Computed values

With r2SCAN+rVV10, we obtain for a free-standing (001) film of 6 cation layers cut from monoclinic (P21/c) HfO2 (2×1 cell, bare, doped with 1 Be for Hf and 1 O vacancy per 53 Å² cell, dopants in the second cation layer) (remark: not checked against measurements; the k-mesh can miss a band edge) an ionisation energy (face near the dopants) of 7.91 eV, an ionisation energy (far face) of 7.42 eV, an electron affinity (face near the dopants) of 3.73 eV, an electron affinity (far face) of 3.24 eV and a calculated band gap (counting any surface states) of 4.18 eV.
With r2SCAN + transition-state theory with a kT/h prefactor, we obtain for an O vacancy near the interface of La-doped HfO2/SiO2 on Si(001) (0.3 Å into the amorphous SiO2 from interface 3, the second interface of SiO2 with HfO2, total charge 0, reaction: the O vacancy + H2 → 2 H on its cations) (remark: one path at one site in one model; not checked against measurements) a log10 of the zero-point-corrected reverse rate per second (at 125 °C) of -2.5 and a log10 of the zero-point-corrected reverse rate per second (at 400 °C) of 4.0.